DFT results

| Crystal | System | Functional | Remark | Energy change from the stoichiometric interface (relative to N2 at 0 K, uncorrected) [eV per N added] |
|---|---|---|---|---|
| Pca2_1 Hf₀.₅Zr₀.₅O₂(001) ferroelectric capacitor with Si-terminated CoSi₂(001) electrodes under short-circuit boundary conditions | 8 cation planes thick, ordered alloy, fluorite-type CoSi2 strained to fit the film, abrupt single-domain model, polarization counted from cubic fluorite, with 1/2 N added for each outermost cation at its top interface, polarized toward the top interface | r2SCAN+rVV10 | not checked against measurements; the electrode is strained by up to 5.1%; includes any change in the interface's reconstruction | -0.93 |